First-principles data

H interstitial in amorphous In-Ga-Zn-O (In:Ga:Zn = 3:2:1) (mean value over the sites) was studied in HSE06 (remark: a learned potential made the glass; not checked against measurements; the RPA puts such levels lower in energy; some of its traps are shallow in r2SCAN, and may ionise in a larger cell), where its (1+/1−) charge transition level below the CBM equals -0.78 eV and its thermodynamic transition level ε(+1/-1) measured downwards from the CBM, after any downhill hop in each charge state equals -0.79 eV.